DFT results

OH/H-terminated Si(100)-(2×1) (one of each per dimer, all OH on the same side of the dimer row), surface O atom (bonded to Si, and to Hf of the adsorbate; level with the adsorbate-free surface's top heavy atom; one of 2 alike) beside the adsorbed product of the step O-H* + O-HfCl3* → (O)2HfCl2* + HCl (earlier: HfCl4 binds at O-H and loses Cl as HCl), coverage 0.85 per nm² | r2SCAN+rVV10 (remark: the product may have lower forms) | bonded O–Si distance 1.67 Å | d(O–Hf_ads) 1.92 Å
titanium–rhodium neutral-atom pair in isolation, lowest electronic state found, relative to the separate atoms | scalar-relativistic r2SCAN (remark: not checked against measurements; r2SCAN's free Ti atom has a configuration that isn't the lowest in CCSD(T)) | interaction energy ΔE_int at 0.9 Å 172.6 eV | interaction energy ΔE_int at 1 Å 101.5 eV | interaction energy ΔE_int at 1.1 Å 59.35 eV | interaction energy ΔE_int at 1.2 Å 33.60 eV | interaction energy ΔE_int at 1.3 Å 17.66 eV | interaction energy ΔE_int at 1.4 Å 7.822 eV
Nb (niobium metal) in Im-3m, H trapped at a vacancy, vacancies in equilibrium, under 1 bar of H2, if no compound forms | RPBE on rescaled r2SCAN geometries (remark: not checked against measurements) | log₁₀ ceq (dissolved H atoms per host atom, T = 100 °C) -30.3 | log₁₀ ceq (dissolved H atoms per host atom, T = 400 °C) -17.8 | log₁₀ ceq (dissolved H atoms per host atom, T = 800 °C) -12.0
the reaction Ni(CH2CHCH2)* → Ni(CH2CCH2)* + H* on Si-terminated NiSi2(111) | harmonic transition-state theory on optB88-vdW//rev-vdW-DF2 (remark: the same calculation in rev-vdW-DF2 missed its lab check on barriers; the barrier may be too low, as DFT didn't follow the whole path) | log10 k_fwd (s⁻¹) at 200 °C -3.1 | log10 k_fwd (s⁻¹) at 300 °C -0.1 | log10 k_fwd (s⁻¹) at 400 °C 2.0 | log10 of the site-normalized backward rate constant in s⁻¹ at unit coverages, 300 °C 5.8